First-principles data

HISS gives a vacancy–C defect pair (VAl–CN) in AlN (net spin 1 μB at charge -1 and 0 μB at charge -2) (remark: one charge is never the lowest (negative U); such values missed their lab check) a luminescence band width at 0 K for capture of an electron by the defect with charge -1 of 0.58 eV and an emission FWHM at 0 K for hole capture in charge state -2 of 0.56 eV.

DD-r²SCAN gives a S–F defect pair (SN–FN) in GaN (net spin 1 μB at charge +2 and 0 μB at charge +1) (remark: one charge is never the lowest (negative U); the pair isn't bound at some charges; such values missed their lab check) a luminescence band width at 0 K for capture of an electron by the defect with charge +2 of 0.42 eV and an emission FWHM at 0 K for hole capture in charge state +1 of 0.43 eV.

HISS gives S on O's site next to interstitial H in monoclinic HfO2 (P21/c) (on the O site with 3 Hf neighbours at a mean 2.08 Å, net spin 0 μB at charge +1 and 1 μB at charge 0) (remark: one charge is never the lowest (negative U); the host also self-traps holes; such values missed their lab check) an emission FWHM at 0 K for hole capture in charge state 0 of 0.54 eV.

HISS predicts that S on C's site next to interstitial C in 4H-SiC (P63mc) (on the hexagonal site of C, net spin 0 μB at charge +2 and 1 μB at charge +1) (remark: it has rearranged away from the named sites; the pair isn't bound at some charges; such values missed their lab check) has an emission FWHM at 0 K for hole capture in charge state +1 of 0.36 eV.